DFT results

formula & space group & functional & volume per atom [A^3/atom] \\
\hline
CdBe$_3$S$_3$Se & R3m, rhombohedral & PBE+D3 & 17.3 \\